Computed values

compound  space group  system  observed  theory  remark  result
Mg₂ZnNiO₄  Pm  -  -  PBEsol+SOC  -  theoretical energy band gap 0.00 eV
chalcopyrite CuTlS₂  -  -  a = 5.58, c = 11.17 Å (chalcopyrite, 298 K)  DFT-r2SCAN  -  lattice constant a 5.627 Å; length of lattice vector c 11.26 Å
Zr₄GaC₂  Cmcm  Va(Ga)⁰, 42-atom cell, chemical potentials of the pure elements  -  DFT-HSE06  doubtful: it includes the strain energy of another functional's geometry  ΔE_f 2.95 eV
Ru₂CoNiAl₄(100) slab  I4/mmm  slab thickness = 8.3 Å  -  DFT-r2SCAN  -  surface formation energy 2.27 J/m²
IrPd7  Fm-3m  neutral Ir vacancy, 32-atom cell  -  DFT-HSE06  -  DOS within ~0.4 eV of E_F 1.205 states/eV per atom
Co₂Ni₇  -  (112̄0) slab, ≈8-Å-thick layer, film plane {211} in the underlying cubic frame, outermost Ni exchanged for Fe  -  DFT-HSE06  -  theoretical energy band gap 0.00 eV
Rb₂VBr₆  Fm3̄m  Heᵢ⁰, supercell size: 36 atoms  -  DFT-r2SCAN  -  DOS within ~0.4 eV of E_F 0.438 states/eV per atom; spin polarisation near the Fermi level 96.86 %; total spin moment per cell 4.002 Bohr magnetons; highest spin moment of any atom 1.228 Bohr magnetons
Ba₂AuO₂F  R3̄m  -  -  N12-SX  -  theoretical energy band gap 3.49 eV